Computed values

1. CaMnRuGe2 (space group I-4m2), (100) surface, 4.0 Å film: DFT-HSE06 vacuum work function 3.73 eV
2. fluorite-type PtAl2 (space group Fm-3m), Sb substituting for Al, 1 in 16: DFT-HSE06 density of states N(E) averaged over approximately E_F ± 0.4 eV 0.336 states/eV per atom